First-principles data

At the r2SCAN level, MgGa2SnN4 (I-42m) shows a high-frequency dielectric constant ε_∞ (r2SCAN) of 5.74.

According to r2SCAN, orthorhombic CaBi₄O₉ (Cmc2₁, orthorhombic) has a high-frequency dielectric constant ε_∞ (r2SCAN) of 6.20.

According to r2SCAN, tetragonal LiCa₂CuN₂ (P4₂/mnm, tetragonal) has a high-frequency dielectric constant ε_∞ (r2SCAN) of 6.70.

At the r2SCAN level, cubic ordered Ga₀.₇₅Al₀.₂₅P (P4̄3m, cubic) shows a high-frequency dielectric constant ε_∞ (r2SCAN) of 8.83.

According to r2SCAN, orthorhombic Ca₂Sb₂O₇ (Imma, orthorhombic) has a high-frequency dielectric constant ε_∞ (r2SCAN) of 3.64.

According to r2SCAN, trigonal Li₃DyP₂ (P3̄m1, trigonal) has a high-frequency dielectric constant ε_∞ (r2SCAN) of 10.15.

According to r2SCAN, orthorhombic YScSe₃ (Cmcm, orthorhombic) has a high-frequency dielectric constant ε_∞ (r2SCAN) of 8.88.

According to r2SCAN, tetragonal CuHg₂AlS₄ (I4̄2m, tetragonal) has a high-frequency dielectric constant ε_∞ (r2SCAN) of 8.16.